Computed values

1. bare Mo(110) versus amorphous SiO2 with 4.1 OH per nm², initial uptake of tricarbonyl(trimethylenemethane)ruthenium after the inhibitor (dimethylamino)trimethylsilane (100 Pa; a full layer wherever it stays), precursor at 10 Pa: transition-state theory on r2SCAN+rVV10 (no better than guessing on published processes) (remark: this method missed its lab check on sticking probabilities; first steps on ideal surfaces, not a film's selectivity; one patch of a glass that a learned potential made; the limits are for a further step that takes 1 s or no time; the reference surface relaxed to a lower form; the slab has a lower form; this approach missed its lab check on selectivity; uptake on Mo(110) is rough; uptake on SiO2 is rough) lower bound on the uptake rate on Mo(110) relative to that on SiO2 at 150 °C, as log10 26.0, lower bound on the uptake rate on Mo(110) relative to that on SiO2 at 250 °C, as log10 21.0, upper estimate of log10 of the uptake rate on Mo(110) relative to SiO2 at 150 °C 29.7, upper estimate of log10 of the uptake rate on Mo(110) relative to SiO2 at 250 °C 25.9